K2ZnP2O7 (P42/mnm) was studied in HSE, where its theoretical band gap equals 6.3 eV. MnIrGa (P-62m) was studied in r²SCAN, where its theoretical band gap equals 0.0 eV. Tl2LaNpS4 (P2/m) was studied in r2SCAN+rVV10, where its theoretical band gap equals 1.1 eV. TlCaBiCl6 (P-31c) was studied in r2SCAN+rVV10, where its theoretical band gap equals 3.9 eV. Within HSE, NaZnVF6 (P-31c) is found to have a theoretical band gap of 3.7 eV. Within r²SCAN, Sc5Zr4Zn (P4/mmm) is found to have a theoretical band gap of 0.0 eV. Within r2SCAN+rVV10, Ba12Pd5Cu (C2/m) is found to have a theoretical band gap of 0.0 eV. Within r2SCAN+U, Pb2InNpBr8 (P2/m) is found to have a theoretical band gap of 2.3 eV. Within HSE, CsKMoBr6 (P312) is found to have a theoretical band gap of 1.5 eV. PbCo(SO4)2 (C2/m) was studied in HSE, where its theoretical band gap equals 4.8 eV. Within r²SCAN, Sr3LaCu4O8 (Pmc21) is found to have a theoretical band gap of 0.4 eV. Within r²SCAN, NaCrPaS4 (Imma) is found to have a theoretical band gap of 0.0 eV. W2Ga5 (P4/mbm) was studied in r²SCAN, where its theoretical band gap equals 0.0 eV. Within r²SCAN, Mg4HfZn5 (P4/mmm) is found to have a theoretical band gap of 0.0 eV. Within r2SCAN+rVV10, BaCuCrTe3 (Cmcm) is found to have a theoretical band gap of 0.0 eV. Within HSE, LiRuO2 (Pnnm) is found to have a theoretical band gap of 0.0 eV. Y6Bi3Sb2Te (C2/m) was studied in r2SCAN+rVV10, where its theoretical band gap equals 0.0 eV. Within r2SCAN+rVV10, Na2CdPaSe4 (P2/m) is found to have a theoretical band gap of 0.7 eV. Within r²SCAN, MnPt6Cu5 (P2/m) is found to have a theoretical band gap of 0.0 eV. CeYS3 (Pnma) was studied in HSE, where its theoretical band gap equals 1.6 eV. Within HSE, Sr2OsN4 (P21/m) is found to have a theoretical band gap of 2.7 eV. Within HSE, PbAlOsO6 (P312) is found to have a theoretical band gap of 0.6 eV. InAtBr (Cm) was studied in HSE, where its theoretical band gap equals 2.7 eV. Within HSE, CuNi2Se3 (P21/m) is found to have a theoretical band gap of 0.0 eV.